DFT results

## PdPt₅Sn₂ (I4/mmm)
DFT (PBEsol) results
bulk modulus: 223 GPa

## Cu₇Sn (Fm3̄m)
r2SCAN+SOC results
formation energy: 0.06 eV per atom

## LaGaAl (P-6m2)
WC results
remark: without LO-TO splitting
highest zone-center phonon frequency: 330 cm⁻¹

## Pb₃SnSe₃Te (R3m), (0001) in-plane biaxial strain of -1%
DFT (r2SCAN) results
remark: without LO-TO splitting
highest zone-center phonon frequency: 154 cm⁻¹

## Ba₃PtO₄ (I4/mmm)
hybrid DFT (HSE06) results
formation energy: -2.17 eV per atom

## HfMo2O (Cmmm)
DFT (r2SCAN) results
density of states within about 0.2 eV of the Fermi level: 0.622 states/eV per atom
mean Fermi velocity: 4.114 10⁵ m/s
Drude plasma energy (mean over directions): 4.905 eV
resistivity times mean free path, ρλ (mean over directions): 10.44 10⁻¹⁶ Ω m²

## Rb₂TeS₂ (Cmc2₁), (001) in-plane biaxial strain of +3%
DFT (r2SCAN) results
remark: without LO-TO splitting
highest zone-center phonon frequency: 337 cm⁻¹

## Ag₂CaSrCl₆ (R3)
DFT-LDA results
mean electron effective mass: 0.38 electron masses

## BeHg₄STe₄ (Imm2)
optB86b-vdW results
remark: doubtful: it includes the strain energy of another functional's geometry
formation energy: -0.12 eV per atom

## RbAuO₂ (Cmcm)
hybrid DFT (HSE06) results
formation energy: -0.73 eV per atom

## Zn₆TiO₈ (Fm3̄m)
LDA+U results
remark: without LO-TO splitting
highest zone-center phonon frequency: 632 cm⁻¹

## GaBiTe₂ (R3̄m)
DFT (r2SCAN) results
onset of strong absorption (10 per μm): 0.718 eV
reflectance at 589 nm: 66.34 %
refractive index at 589 nm: 3.997
extinction coefficient at 589 nm: 4.747
refractive index at 193 nm: 1.487
extinction coefficient at 193 nm: 1.279

## AgLuZn (P6̄2m)
HISS results
volume: 20.2 Å³ per atom

## Ga₃BP₄ (R3m), +2% [0001] uniaxial strain, lateral dimensions fixed
hybrid DFT (HSE06) results
theoretical band gap: 1.62 eV

## VS₂ (R3̄m), keeping the NbS₂ lattice
rMS-RPBEl results
density of states within about 0.2 eV of the Fermi level: 0.380 states/eV per atom
mean Fermi velocity: 1.238 10⁵ m/s
spin polarisation near the Fermi level: 98.14 %
largest spin moment on one atom: 1.220 μB

## ordered Ta₃Te₁.₅S₀.₅ (Amm2), under uniaxial strain of -1% in the [010] direction
rVV10 results
density of states within about 0.2 eV of the Fermi level: 0.630 states/eV per atom
energy relative to the unstrained cell: 1.337 meV/atom
uniaxial stress, positive in tension: -1.922 GPa